Calculated properties

formula & symmetry & method & magnetic moment [μB/atom] \\
\hline
cobalt silicide CoSi & No. 59 & PBEsol & 0.2 \\